First-principles data

Al3Mg [I4/mmm, no. 139], keeping the VAl3 lattice by LDA → D(E) averaged from about 0.2 eV below to about 0.2 eV above EF 0.343 states/eV per atom, mean magnitude of the group velocity on the Fermi surface 12.74 10⁵ m/s
Al3CuNiRh [Amm2, no. 38] by r²SCAN → D(E) averaged from about 0.2 eV below to about 0.2 eV above EF 0.342 states/eV per atom, polarization-averaged intraband plasma energy 5.702 eV, ⟨ρλ⟩ (orientational average) 11.16 10⁻¹⁶ Ω m²
ScInS2 [R3m] by rev-vdW-DF2 → calculated Eg 0.20 eV
CaCuF6 [R-3], +1.6% biaxial strain in the (0001) plane, other dimensions held by SevenNet-l3i5 (machine-learned potential) → energy relative to the unstrained structure 0.584 meV atom⁻¹, avg. in-plane stress (+ = tension) 0.396 GPa
Be2CdZnTe4 [P3m1] by r²SCAN+D3(BJ) → directional harmonic mean hole mass ⟨1/mh*⟩⁻¹ 0.376 m0
Ca4As2BrI [R-3m, no. 166] by SevenNet-0 (machine-learned potential) → second-order elastic constant C44 9.27 GPa, Voigt-Reuss-Hill Poisson ratio ν_VRH 0.321, polycrystalline longitudinal sound velocity 3.727 km s⁻¹, shear sound speed (polycrystalline) 1.913 km s⁻¹, θD from elastic constants 204.6 K
WHf2N3 [Immm, no. 71] by r²SCAN+SOC → calculated Eg 0.00 eV
Mg2Hg2Se3Te [P3m1], +1% biaxial strain in the (0001) plane by PBEsol → energy relative to the unstrained structure 1.347 meV atom⁻¹, avg. in-plane stress (+ = tension) 0.737 GPa
Cu3Pt [Pmmm, no. 47] by PBEsol → mean atomic volume 12.4 Å³/atom
W2SrO6 [C2/m, no. 12] by PBEsol (remark: without LO-TO splitting) → ω_max(Γ) 763 1/cm
NiCuGe3O8 [Cm, no. 8], -1.5% biaxial strain parallel to (100) by r²SCAN+rVV10 → maximum atom-resolved spin moment 1.672 Bohr magnetons, energy relative to the unstrained structure 6.521 meV atom⁻¹, avg. in-plane stress (+ = tension) -6.959 GPa
MgRbP [P4/nmm, no. 129] by PBEsol+D3 → conduction-band effective mass 0.25 m0